Calculated properties

Mg3Au2In (P4/mmm), (101) surface, 9.4 Å film; DFT (PBEsol); E<sub>surf</sub>: 1.02 J m⁻²
orthorhombic CdZnSSe (Pmn2<sub>1</sub>, orthorhombic), (110) surface plane, 14.0 Å thick film; DFT (PBEsol); EA: 4.34 eV
tetragonal Fe<sub>4</sub>Rh<sub>5</sub>Cu (P4/mmm, tetragonal), (101) surface plane, 8.8 Å thick film; r2SCAN meta-GGA; net spin moment: 1.90 μ_B/atom
orthorhombic SrCa<sub>2</sub>Zn<sub>2</sub> (Cmmm, orthorhombic), (100) surface plane, 8.8 Å thick film; HSE06 hybrid DFT (remark: doubtful); DOS within ~0.2 eV of E<sub>F</sub>: 0.692 states/eV per atom
tetragonal TaVCrCo (I4/mmm, tetragonal); r2SCAN meta-GGA (remark: doubtful); density: 10.51 g/cm^3; average nearest-neighbor distance: 2.594 angstrom; lattice parameter a: 4.261 angstrom; c: 11.94 angstrom; average distance between Ta and its 14 nearest neighbours: 2.772 angstrom; average distance between V and its 14 nearest neighbours: 2.775 angstrom
NaInSi<sub>2</sub>O<sub>6</sub> pyroxene, (001) surface plane, 7.7 Å thick film; vdW-DF2; EA: 4.84 eV
GaAl4PAs4 (Imm2), (100) surface, 8.0 Å film; PET-MAD-S 1.6 (machine-learned potential); E<sub>surf</sub>: 0.84 J m⁻²
monoclinic Ag<sub>2</sub>CdGeSe<sub>2</sub>Te<sub>2</sub> (C2, monoclinic), lead substitutional on silver (Pb<sub>Ag</sub>), 1 out of 8; HSE06 hybrid DFT; theoretical widest DOS gap near the Fermi level E<sub>F</sub>: 0.729 eV; theoretical gap between the highest occupied and lowest unoccupied levels: 0.000 eV
cubic PdSe<sub>2</sub> (Pa-3, cubic); SG4; DOS within ~0.4 eV of E<sub>F</sub>: 0.561 states/eV per atom
monoclinic La<sub>4</sub>CSe<sub>3</sub> (P2/c, monoclinic); MS-PBEl (remark: doubtful: it includes the strain energy of another functional's geometry); formation enthalpy: -1.58 eV atom⁻¹
hexagonal PbGe<sub>5</sub>Se<sub>6</sub> (P-62m, hexagonal); r2SCAN meta-GGA (remark: doubtful: the cell and its end members may not have kept one structure); mixing enthalpy with respect to P63/mmc PbSe and P63/mmc GeSe: 13.57 meV atom⁻¹
monoclinic V<sub>5</sub>S<sub>8</sub> (C2/m, monoclinic), silver substitutional on vanadium (Ag<sub>V</sub>) (site 3 of 3), 1 out of 10; HSE12s; total magnetization of the cell: 14 Bohr magnetons; maximum local spin moment: 1.904 Bohr magnetons